DFT results

- a-InGaZnO4 (low density, 4.75 g/cc), O atom (bonded to 2 In and 1 Zn at 1.94 to 2.11 Å), sample 6, generated by quenching, no defect introduced: r²SCAN with semicore states (remark: such values missed their lab check; a learned potential made the glass) quadrupole coupling C_Q of ¹⁷O 5.59 MHz